Simulation summary

At the DFT-r2SCAN level, PtCaBaSi₃ (Fmmm, #69) shows a L* (CIELAB colour) of 67, a CIELAB red-green coordinate a* of 3, a CIELAB yellow-blue coordinate b* of 0.00 and a metric chroma C*_ab of 3.